DFT results

B3LYP-D4/C-PCM predicts that the second transition state in the aqueous cleavage of the Si-O bond of Si(OH)3-OCH3 (a cluster model of deposited SiO2) by H3PO4 (3 further explicit waters, etchant at 1 mol/L, associative path; at this point: H transfer) has a Si–O distance to the leaving group of 1.733 Å and an imaginary-mode frequency ν$_{i}$ (magnitude) of 262 1/cm.
B3LYP-D4/C-PCM gives the fifth transition state in the aqueous cleavage of the Si-O bond of Si(OSiH3)F2-OSiH3 (a cluster model of SiO2) by OH⁻ (6 further explicit waters, etchant at 1 mol/L, associative path; at this point: Si-O breaks) a Si–O distance to the leaving group of 2.316 Å and an imaginary-mode frequency ν$_{i}$ (magnitude) of 71 1/cm.
B3LYP-D4/C-PCM predicts that the second transition state in the aqueous cleavage of the Si-O bond of Si(OH)3-OC(O)CH3 (a cluster model of deposited SiO2) by OH⁻ (3 further explicit waters, etchant at 1 mol/L, associative path; at this point: Si-O breaks) has a Si–O distance to the leaving group of 2.206 Å and an imaginary-mode frequency ν$_{i}$ (magnitude) of 127 1/cm.
B3LYP-D4/C-PCM predicts that the third transition state in the aqueous cleavage of the Si-O bond of Si(CH2CH2CF3)(OH)2-OSiH3 (a cluster model of a low-k film or a silane's monolayer) by HF (3 further explicit waters, etchant at 1 mol/L, associative path; at this point: Si-O breaks) has a Si–O distance to the leaving group of 2.349 Å and an imaginary-mode frequency ν$_{i}$ (magnitude) of 109 1/cm.